F⁻-induced Si–O bond scission in the SiO₂ model cluster Si(OH)₃-OSi(OH)₃ in water, 1 M etchant, 3 more waters treated explicitly, associative channel; ωB97M-V/C-PCM//B3LYP-D4 (remark: this method missed its lab check); Gibbs energy barrier at 25 °C (largest rise from the reactants or any minimum reached first): 54.6 kJ/mol; log10 of the Eyring rate per bond in s⁻¹ (25 °C, 1 mol/L of etchant): 3.2
aqueous cleavage of the Si-O bond of Si(OH)3-OB(OH)3⁻ (a cluster model of borosilicate glass) by HF with H3O⁺, associative route in 1 M pre-associated etchant with 3 extra explicit solvent waters, an alternative to the lowest-lying route located; r²SCAN-D4/SMD//B3LYP-D4 (remark: this method missed its lab check); Gibbs energy barrier at 25 °C (largest rise from the reactants or any minimum reached first): 52.3 kJ/mol
the aqueous cleavage of the P-O bond of [P(O)(OH)2-OP(O)2(OH)]⁻ by water, 3 further explicit waters, in pure water, an alternative to the lowest path found, dissociative path; ωB97M-V/SMD//B3LYP-D4 (remark: this method missed its lab check; rough, as a constrained structure stands in for a saddle); Gibbs energy barrier at 25 °C (largest rise from the reactants or any minimum reached first): 122.2 kJ/mol
the aqueous cleavage of the Si-O bond of Si(OSiH3)F2-OSiH3 (a cluster model of SiO2) by water (helped by HF), 3 further explicit waters, etchant at 1 mol/L, associative path; ωB97M-V/C-PCM//B3LYP-D4 (remark: this method missed its lab check); Gibbs energy barrier at 25 °C (largest rise from the reactants or any minimum reached first): 76.3 kJ/mol; log10 of the Eyring rate per bond in s⁻¹ (25 °C, 1 mol/L of etchant): -0.6
aqueous oxidation of the Si-Si bond of Si(SiH3)(NH2)(OH)-SiH3 (a cluster model of silicon with nitrogen) by HO2⁻, 3 more waters included explicitly, 1 mol dm⁻³ etchant, oxidation proceeds stepwise; ωB97M-V/C-PCM//B3LYP-D4 (remark: this method missed its lab check); Gibbs energy barrier at 25 °C (largest rise from the reactants or any minimum reached first): 24.2 kJ/mol; log10 of the Eyring rate per bond in s⁻¹ (25 °C, 1 mol/L of etchant): 8.6
reaction of HF with Si(OSiH₃)(OH)₂–OSiH₃ (model compound for SiO₂) that cleaves the Si–O linkage in aqueous solution, no further explicit waters, etchant at 1 mol/L, an alternative to the lowest path found, associative path; PBE0-D3(BJ)/SMD//B3LYP-D4 (remark: this method missed its lab check); Gibbs energy barrier at 25 °C (largest rise from the reactants or any minimum reached first): 102.6 kJ/mol
the aqueous cleavage of the Si-N bond of Si(NH2)3-NHSiF3 (a cluster model of silicon nitride) by water, 3 further explicit waters, in pure water, an alternative to the lowest path found, associative path; PBE0-D3(BJ)/SMD//B3LYP-D4 (remark: this method missed its lab check; ωB97M-V's Si-N barriers are far below those from measured etch rates); Gibbs energy barrier at 25 °C (largest rise from the reactants or any minimum reached first): 89.9 kJ/mol
F⁻-mediated aqueous Si–N bond hydrolysis in the Si(NHSiH₃)₂F-NHSiH₃ cluster model of SiN_x, 1 M etchant, 3 more waters treated explicitly, associative channel; LC-ωPBE-D3(BJ)/SMD//B3LYP-D4 (remark: this method missed its lab check; ωB97M-V's Si-N barriers are far below those from measured etch rates); Gibbs energy barrier at 25 °C (largest rise from the reactants or any minimum reached first): 69.8 kJ/mol; log10 of the Eyring rate per bond in s⁻¹ (25 °C, 1 mol/L of etchant): 0.6
Si–O scission by HF(aq) in the Si(OH)₃-OAs(OH)₂ cluster representing As-doped oxide, 1 M etchant, 3 more waters treated explicitly, associative channel; LC-ωPBE-D3(BJ)/SMD//B3LYP-D4 (remark: this method missed its lab check); Gibbs energy barrier at 25 °C (largest rise from the reactants or any minimum reached first): 50.4 kJ/mol; log10 of the Eyring rate per bond in s⁻¹ (25 °C, 1 mol/L of etchant): 4.0
the aqueous cleavage of the Si-Si bond of Si(OH)-Si at a corner of a ten-atom cage cut from silicon and capped with H, as on a (111) face (a cluster model of silicon) by F⁻, 3 further explicit waters, etchant at 1 mol/L, associative path; r²SCAN-D4/SMD//B3LYP-D4 (remark: this method missed its lab check); Gibbs energy barrier at 25 °C (largest rise from the reactants or any minimum reached first): 58.1 kJ/mol; log10 of the Eyring rate per bond in s⁻¹ (25 °C, 1 mol/L of etchant): 2.6
Si–Si oxidation in SiH₂(OH)–SiH₂F (Si cluster model) by CH3COOOH(aq), 3 more waters included explicitly, 1 mol dm⁻³ etchant, oxidation proceeds stepwise; LC-ωPBE-D3(BJ)/SMD//B3LYP-D4 (remark: this method missed its lab check); Gibbs energy barrier at 25 °C (largest rise from the reactants or any minimum reached first): 81.4 kJ/mol; log10 of the Eyring rate per bond in s⁻¹ (25 °C, 1 mol/L of etchant): -1.5
aqueous cleavage of the Si-O bond of SiF2-O in the ring SiF2O(SiH2O)4 (a cluster model of SiO2) by HF2⁻, 1 M etchant, 3 more waters treated explicitly, associative channel; ωB97M-V/SMD//B3LYP-D4 (remark: this method missed its lab check); Gibbs energy barrier at 25 °C (largest rise from the reactants or any minimum reached first): 23.9 kJ/mol; log10 of the Eyring rate per bond in s⁻¹ (25 °C, 1 mol/L of etchant): 8.6; log10 of the second-order Eyring rate constant per bond in L mol⁻¹ s⁻¹ (25 °C, dilute limit): 8.6
aqueous hydrolysis of the germanium model compound GeF₃-GeH₃ at the Ge-Ge bond, 3 additional explicit water molecules, pure water, associative mechanism; ωB97M-V/SMD//B3LYP-D4 (remark: this method missed its lab check; ωB97M-V's barriers for Ge and SiGe are far above those from measured etch rates); Gibbs energy barrier at 25 °C (largest rise from the reactants or any minimum reached first): 189.7 kJ/mol; log10 of the Eyring rate per bond in s⁻¹ (25 °C, in pure water): -20.4
aqueous cleavage of the Sn-O bond of Sn(OH)3-OZn(OH)(H2O)2 (a cluster model of an oxide of In, Ga, Zn or Sn, such as IGZO or ITO) by H3PO4, explicit solvation by 3 further H2O, 1 mol dm⁻³ etchant, mechanism in which the metal first coordinates the new ligand; ωB97M-V/C-PCM//B3LYP-D4 (remark: this method missed its lab check; the metal has fewer neighbors than in many solids, so may react far more easily than its film; the metal may hold too few waters; ωB97M-V's barriers on metals are below measured ones; forms with a further bridge, which can be much lower, were left out); Gibbs energy barrier at 25 °C (largest rise from the reactants or any minimum reached first, even off the path): 81.5 kJ/mol; log10 of the Eyring rate per bond in s⁻¹ (25 °C, 1 mol/L of etchant): -1.5
aqueous Si–Si hydrolysis of the silicon model cluster Si(SiH₃)₂F–SiH₃, pure water, 3 explicit water molecules added, associative alternative to the lowest pathway identified; LC-ωPBE-D3(BJ)/SMD//B3LYP-D4 (remark: this method missed its lab check); Gibbs energy barrier at 25 °C (largest rise from the reactants or any minimum reached first): 118.1 kJ/mol
aqueous cleavage of the Si-O bond of SiF2-O in the ring SiF2O(SiH2O)3 (a cluster model of SiO2) by F⁻, with 3 extra explicit water molecules and 1 M etchant, via an associative route other than the lowest route identified; ωB97M-V/SMD//B3LYP-D4 (remark: this method missed its lab check); Gibbs energy barrier at 25 °C (largest rise from the reactants or any minimum reached first): 51.6 kJ/mol
aqueous reaction SiF₃-NHSi(OH)₃ + HF + H₃O⁺ (Si–N cleavage, silicon nitride cluster model), microsolvated by 3 additional H2O, c(preassociated etchant) = 1 mol/L, associative path; PBE0-D3(BJ)/SMD//B3LYP-D4 (remark: this method missed its lab check; ωB97M-V's Si-N barriers are far below those from measured etch rates); Gibbs energy barrier at 25 °C (largest rise from the reactants or any minimum reached first): 38.7 kJ/mol; log10 of the Eyring rate per bond in s⁻¹ (25 °C, 1 mol/L of preassociated etchant): 6.0
the aqueous cleavage of the As-O bond of As(OH)2-OAs(OH)2 (a cluster model of the native oxide of a III-V compound of As) by F⁻, 3 further explicit waters, etchant at 1 mol/L, associative path; LC-ωPBE-D3(BJ)/SMD//B3LYP-D4 (remark: this method missed its lab check); Gibbs energy barrier at 25 °C (largest rise from the reactants or any minimum reached first): 67.7 kJ/mol; log10 of the Eyring rate per bond in s⁻¹ (25 °C, 1 mol/L of etchant): 0.9
the aqueous cleavage of the Ge-Si bond of GeH2(SiH3)-SiH3 (a cluster model of SiGe) by water (helped by F⁻), 3 further explicit waters, etchant at 1 mol/L, direct path with no adduct; PBE0-D3(BJ)/SMD//B3LYP-D4 (remark: this method missed its lab check; rough, as its top isn't a saddle; ωB97M-V's barriers for Ge and SiGe are far above those from measured etch rates); Gibbs energy barrier at 25 °C (largest rise from the reactants or any minimum reached first): 173.8 kJ/mol; log10 of the Eyring rate per bond in s⁻¹ (25 °C, 1 mol/L of etchant): -17.7
wet-etch step in which aqueous HF₂⁻ and NH₄⁺ together break the Ge-O bond of the GeO₂ model Ge(OH)₃-OGe(OH)₃, microsolvated by 3 additional H2O, c(preassociated etchant) = 1 mol/L, associative path; ωB97M-V/C-PCM//B3LYP-D4 (remark: this method missed its lab check); Gibbs energy barrier at 25 °C (largest rise from the reactants or any minimum reached first): 21.0 kJ/mol; log10 of the Eyring rate per bond in s⁻¹ (25 °C, 1 mol/L of preassociated etchant): 9.1
the aqueous cleavage of the Ge-Si bond of Ge(SiH3)(OH)2-SiH3 (a cluster model of SiGe) by water (helped by F⁻), 3 further explicit waters, etchant at 1 mol/L, associative path; r²SCAN-D4/SMD//B3LYP-D4 (remark: this method missed its lab check; ωB97M-V's barriers for Ge and SiGe are far above those from measured etch rates); Gibbs energy barrier at 25 °C (largest rise from the reactants or any minimum reached first): 125.1 kJ/mol; log10 of the Eyring rate per bond in s⁻¹ (25 °C, 1 mol/L of etchant): -9.1
Ge–Si bond oxidation by peracetic acid in water (GeH₂(SiH₃)–SiH₃ cluster model of SiGe), 3 extra explicit waters, c(etchant) = 1 mol/L, oxidation in one step; DLPNO-CCSD(T)/CBS//B3LYP-D4 plus ωB97M-V/SMD solvation (remark: this method missed its lab check; ωB97M-V's barriers for Ge and SiGe are far above those from measured etch rates); Gibbs energy barrier at 25 °C (largest rise from the reactants or any minimum reached first): 114.5 kJ/mol; log10 of the Eyring rate per bond in s⁻¹ (25 °C, 1 mol/L of etchant): -7.3
Si–N bond cleavage by aqueous OH⁻ in the silicon nitride cluster model Si(NH₂)₂F-NHSiH₃, 1 M etchant, 2 more waters treated explicitly, associative channel; ωB97M-V/SMD//B3LYP-D4 (remark: this method missed its lab check; ωB97M-V's Si-N barriers are far below those from measured etch rates); Gibbs energy barrier at 25 °C (largest rise from the reactants or any minimum reached first): 49.4 kJ/mol; log10 of the Eyring rate per bond in s⁻¹ (25 °C, 1 mol/L of etchant): 4.1; log10 of the second-order Eyring rate constant per bond in L mol⁻¹ s⁻¹ (25 °C, dilute limit): 4.1
aqueous cleavage of the Si-O bond of Si((CH2)3NH2)(OH)2-OSiH3 (a cluster model of a low-k film or a silane's monolayer) by HF2⁻, 1 M etchant, 3 more waters treated explicitly, associative channel; ωB97M-V/C-PCM//B3LYP-D4 (remark: this method missed its lab check); Gibbs energy barrier at 25 °C (largest rise from the reactants or any minimum reached first): 47.7 kJ/mol; log10 of the Eyring rate per bond in s⁻¹ (25 °C, 1 mol/L of etchant): 4.4